Task: estimate the HSE06+D3 result for ScInTe3 (Cmc21).
Answer: magnetic moment per atom 0.00 μ_B/atom

Task: estimate the r2SCAN meta-GGA result for DyZrSn (I4/mmm) (remark: 4f moments left out).
Answer: magnetic moment per atom 0.50 μ_B/atom

Task: estimate the r2SCAN meta-GGA result for KNaNbOF$_{5}$ (P4/nmm).
Answer: magnetic moment per atom 0.00 μ_B/atom

Task: estimate the HSE06 hybrid DFT result for Rb2PtC2 (P-3m1).
Answer: magnetic moment per atom 0.00 μ_B/atom